First-principles data

## AlGaInSb3 (Imm2, #44), Ni_{Ga} defect
HSE06 results
(−/2−) defect level above the top of the valence band: 0.76 eV
(−/2−) defect level below the bottom of the conduction band: 0.19 eV